Crystal & System & Functional & Remark & Result \\
\hline
a free-standing (011) film of 8 cation layers cut from polar orthorhombic (Pca21) ZrO2 & polar axis c, at +1.5% biaxial strain, with 1 × (OH⁻ added on the positive face and H⁺ added on the negative face) per 39 Å² cell & one-shot HSE06 on r2SCAN+rVV10 orbitals and geometries & not checked against measurements; sensitive to the arrangement of H; the k-mesh can miss a band edge & ionization energy at the positive polar face 7.71 eV; IE of the P⁻ face 6.32 eV; EA (positive polar face) 2.86 eV; E_vac − E_CBM at the negative polar face 1.47 eV; computed bandgap (counting any surface states) 4.8 eV \\
clean (100)-oriented TiN surface & N atom (in C2H6N; bonded to 2 C, and to Ti of the surface) of the adsorbed product of the step SiMe2(NMe2)2 → SiMe2(NMe2)* + NMe2*, coverage 0.86 per nm² & RPBE ΔSCF on r2SCAN+rVV10 geometries & its lab check passed, but had no case like this; the product may have lower forms & N 1s binding energy (referenced to the Fermi level, calibrated to one measured line) 397.81 eV; N 1s binding energy shift relative to the substrate peak 0.59 eV \\
gaseous Ti(SH)2⁻ & doublet, anion of: bis(sulfanyl)titanium & ωB97X-D3(BJ) & a ground state's spin is unsure & zero-point energy correction 0.429 eV; lowest harmonic vibrational wavenumber 84 1/cm; harmonic wavenumber of the highest-frequency mode 2424 1/cm \\
free pair of neutral chromium and indium atoms & lowest electronic state found, relative to the separate atoms & scalar-relativistic CCSD(T) & not checked against measurements & interatomic potential energy U(r) at r = 0.3 Å 7642.3 eV; interatomic potential energy U(r) at r = 0.35 Å 5144.2 eV; interatomic potential energy U(r) at r = 0.4 Å 3594.8 eV; interatomic potential energy U(r) at r = 0.45 Å 2596.8 eV; interatomic potential energy U(r) at r = 0.5 Å 1925.1 eV; interatomic potential energy U(r) at r = 0.6 Å 1048.0 eV \\